We ran r2SCAN on hydrogen interstitial in a-Ga2O3 (180-atom sample no. 3, Fermi level at the conduction band minimum, against ½H2) (remark: a learned potential made the glass; the activation energy is too high, to judge by measurements) and found that its E_form,min + E_mig (long-range), charge +1 is 0.93 eV.